DFT results

With DFT (LDA), we obtain for infinite-layer CuCaO2 (uniaxial strain ε = -1.5% along [110]) a lowest zone-centre optic mode frequency (negative when imaginary) of 147.7 1/cm.
With DFT-HSE06, we obtain for NiCuTa in P63/mmc, #194 a formation energy of -0.01 eV per atom.
Calculations on dicalcium cuprate in Immm, #71 (-1% equibiaxial strain in (100)) with DFT-r2SCAN yield a first-shell Ca bond distance (max.) of 2.488 Å and a strain component in the direction normal to (100) of 0.486 %.
Calculations on Fe2MnTi3 in P4/mmm, #123 with DFT-PBEsol yield a B0 of 202 GPa.
Calculations on In2PbBr2I2 in C2/m (+2.4% biaxial strain in the (100) plane) with CHGNet 0.3.0 (machine-learned potential) yield a volume of 40.4 A^3/atom.
Calculations on Ba3GeO5 in P-43m, #215 with DFT-r2SCAN yield an electron band mass of 0.41 m_e.
With OFR2, we obtain for Ta2Zr2SiGe in Imma, #74 (-1% equibiaxial strain in (001)) a density of states within about 0.4 eV of the Fermi energy of 0.395 states/eV per atom.
Calculations on Ge5Si in Imm2, #44 with DFT-HSE06 yield a volume of 22.4 A^3/atom.